Computed values

## Pd5CuTi2 [I4/mmm], -1.2% isotropic strain within the (001) plane
DFT-r2SCAN results
remark: doubtful: two programs disagree under PBEsol
magnetic moment: 0.1 μB/atom